{"formula": "Y2AuS", "sg": "Cmcm, no. 63", "xc": "DFT-r2SCAN", "density [g/cm³]": 7.41, "energy above competing phases [meV/atom]": 2, "cohesive energy [eV/atom]": 5.25, "states at Fermi level [per eV per atom]": 0.48}
{"formula": "CaZrNi2As2", "sg": "P63/mmc", "xc": "DFT-r2SCAN", "formation energy [eV per atom]": -0.96}
{"formula": "GeSe2", "sg": "Fdd2, no. 43", "case": "Ga substitutional on Ge", "xc": "r²SCAN+rVV10, against HSE06's band edges", "defect's deepest level, from the nearer band edge [eV]": 0.73, "defect's acceptor level, above the valence-band top [eV]": 0.73, "defect's classical barrier to capture [eV]": 0.74, "peak energy of the acceptor's emission [eV]": 1.23}
{"formula": "BaSn2Br6", "sg": "P21/c", "xc": "HSE06+D3", "computed band gap [eV]": 3.79}